Computed values

According to rev-vdW-DF2, CH$_3$C(CH$_3$)NCH* on Al-terminated NiAl(100) (remark: this method missed its lab check) has a formation energy relative to CH$_4$(g), NH$_3$(g) and H$_2$(g) of 2.65 eV. At the rev-vdW-DF2 level, adsorbed SiH$_3$SiH$_2$ on the Ni-terminated δ-phase Ni$_2$Si(100) slab (lattice parameters b < a < c) with a preadsorbed CO coverage of 5.7 nm⁻² (surface cell area 1.05 nm²) (remark: this method missed its lab check on clean surfaces; the layer rearranges into a higher form than its reference, and a lower one may exist) shows a formation energy referenced to gas-phase SiH$_4$ and H$_2$ of -1.46 eV. At the RPBE//rev-vdW-DF2 level, CH$_3$CH$_2$O on Ru(0001) with 1.3 dmpd nm⁻² preadsorbed (1.59 nm² cell, dmpd: 2,4-dimethylpentadienyl) (remark: the same calculation in rev-vdW-DF2 missed its lab check on clean surfaces) shows a formation energy relative to CH$_4$(g), H$_2$O(g) and H$_2$(g) of 2.11 eV. At the r²SCAN+rVV10//rev-vdW-DF2 level, H adatom on Si-terminated IrSi(011) (b < a < c setting) with 2.5 CH$_2$CHCH$_2$ nm⁻² preadsorbed (surface cell area 1.57 nm²) (remark: the same calculation in rev-vdW-DF2 missed its lab check on clean surfaces) shows a H$_2$(g)-referenced formation energy of -0.78 eV and a ΔΔE_ads vs. clean surface (positive = weaker binding) of -0.25 eV.